crystal	symmetry	case	theory	remark	net magnetic moment μ [μB per atom]	measured
orthorhombic Ti₂Cu₃Ga	Cmmm	-	r²SCAN	-	0.42	-
tetragonal La₂Ni₃MnGe₄	P-4m2	-	LDA	-	0.25	-
V3Zn	Pm-3m	-	WC	-	0.19	-
orthorhombic LiMnBiO	Pmma	-	LDA	-	0.00	-
tetragonal HfFe₂Pd₉	P4/mmm	+2% biaxial strain in the (110) plane	GGA-PBEsol	-	0.72	-
Ti2CrIr2NiGa2	P-4m2	-	r²SCAN	doubtful	0.14	-
hexagonal RbFeI₃	P6₃/mmc	spins 90° spiral	LDA	-	0.00	-
tetragonal BaRuO₄	I4₁/amd	-	GGA-PBEsol	-	0.00	-
TaFePd4	Cmmm	-	r²SCAN	-	0.00	-
trigonal plutonium(III) oxysulfide	P-3m1	-	WC	-	2.00	-
Fe5Si	P-3m1	+0.5% biaxial strain in the (0001) plane	v2-sregTM	-	1.62	-
tetragonal cerium oxyfluoride	P4/nmm	-	vdW-DF2	-	0.33	-
CsCrSO6	P312	-	mBEEF	-	0.11	-
tetragonal Ba₂PrRuO₆	P4/mmm	P4/mmm order with 67% unlike pairs	HSE	-	0.30	-
trigonal MnPdPtO₆	P-31c	spins alternating (0001) planes	revPBE0	-	0.00	-
cubic Cs₂NpCl₆	Fm-3m	-	MS-PBEl	-	0.33	-
rhombohedral CoPd₅	R32	-	MS-PBEl	-	0.67	-
tetragonal UFe₂P₂	P4/nmm	-	LDA (VWN)	-	0.00	-
tetragonal AlMnNi₂C	P4/mmm	-	GGA-PBEsol	-	0.03	-
tetragonal Ru₄Co₅	I4/mmm	-	GGA-PBEsol	-	0.12	-
orthorhombic WPt₂Co	Cmcm	-	GGA-PBEsol	-	0.11	-
CuMnS2	P63/mmc	-	TASK	-	1.00	-
Ti2Fe2Ir2SnAl	P-4m2	-1% uniaxial strain along [110]	SCAN+rVV10	-	0.13	-
tetragonal MnCoCd₂	P4/mmm	-	rMS-RPBEl	-	1.41	-
rhombohedral La₂TiNiO₆	R-3	-	GGA-PBEsol	-	0.20	-
hexagonal U₂Ni₃Al	P6₃/mmc	+0.8% uniaxial strain along [11-20]	r²SCAN	-	0.56	-
cubic MnPtNiGa	F-43m	at 8 GPa	GGA-PBEsol	-	1.01	-
monoclinic ReAu₃Cu	C2/c	-	HSE12s	-	0.55	-
Cu2Sb-type manganese aluminum germanide	P4/nmm	-1% uniaxial strain along [100]	TASK	-	0.98	unstrained MnAlGe (Cu2Sb type, P4/nmm): saturation moment per atom = 0.567 μB
tetragonal CoPt₄	I4/mmm	+1.6% biaxial strain in the (001) plane	GGA-PBEsol	-	0.56	-
tetragonal Rh₂CoNiAl₄	P4mm	-	HSE	-	0.17	-
tetragonal NbCo₄Ag₅	P4/mmm	-	GGA-PBEsol	-	0.69	-